First-principles data

At the r2SCAN+rVV10 level, Ba<sub>6</sub>Ge<sub>2</sub>ON (space group P2<sub>1</sub>/c, No. 14) shows a ΔH<sub>f</sub> of -1.1 eV atom⁻¹.